Calculated properties

We ran HSE06 hybrid DFT on CoZrO3 (R-3) and found that its E_form is -2.69 eV atom⁻¹. When Ca2Al2Se5 (P-3m1, no. 164) is calculated with rSCAN (remark: doubtful: it includes the strain energy of another functional's geometry), the E_form is -1.52 eV atom⁻¹. We ran optPBE-vdW on Pd5RhCo10 (C222, no. 21) (remark: doubtful: it includes the strain energy of another functional's geometry) and found that its E_form is 0.10 eV atom⁻¹. We ran r2SCAN meta-GGA on O3-NaNiO2 (R-3m) and found that its E_form is -1.42 eV atom⁻¹. When Ba4Zr3O10 (I4/mmm, no. 139) is calculated with GAM (remark: doubtful: it includes the strain energy of another functional's geometry), the E_form is -2.82 eV atom⁻¹. We ran DFT (PBEsol) on PtTlSe (C2/m) and found that its E_form is -0.29 eV atom⁻¹. When Cu6In2BiSb (P-6m2, no. 187) is calculated with BLYP (remark: doubtful: it includes the strain energy of another functional's geometry), the E_form is 0.32 eV atom⁻¹. When Cd2Zn3S3Se2 (R-3m, no. 166) is calculated with DFT (PBEsol), the E_form is -0.47 eV atom⁻¹.